DFT results

SCAN predicts that Ni3Co4 [I4/mmm] has a theoretical band gap of 0.00 eV.